Calculated properties

BaInF5 (#19) was studied in HSE06, where its calculated minimum direct energy gap equals 6.53 eV. Within r2SCAN, SrNi3Ge2 (P63/mmc) is found to have a ρ_calc of 6.83 g/cm3, a signed distance to the hull of all other phases (positive above) of 4 meV per atom, a cohesive energy of 4.37 eV/atom and a N(EF) of 0.43 per eV per atom. Ga2SiS (#122) was studied in derived from HSE06, and from the study of doping limits (r²SCAN, against HSE06's band edges), where its doping-limit window width equals 1.09 eV. AgBSe2 (#122) was studied in r²SCAN+rVV10, where its volume equals 19 Å^3/atom. Within a search for surface states (r²SCAN+rVV10), Ag2HgGeTe2Se2 (#5) (remark: may differ on a face or cut of like energy; a narrow gap among heavy atoms, without spin-orbit coupling) is found to have a calculated energy depth to which empty surface states extend into the bandgap of 0.00 eV, a calculated in-gap extent of occupied surface states above the bulk VBM of 0.00 eV and a calculated part of the energy gap Eg taken up by surface states of 0.00 eV. Ni2PtSi (#127) was studied in r2SCAN, where its volume equals 12 Å^3/atom. ordered Sr0.5Ca0.5O2 (#12) was studied in DD-RSH-CAM with spin-orbit coupling, where its calculated smallest vertical gap relative to the band gap Eg, both from DD-RSH-CAM equals 0.00 eV. Within r²SCAN+rVV10, ε-Ag2V4O11 is found to have a modulus of elasticity in shear of 37 GPa and an elastic modulus (E) of 99 GPa.